Simulation summary

PbSbS2Br [C2/m], P substituting for S (4-fold site), 1 in 12
functional: r²SCAN
substitution energy: 1.8 eV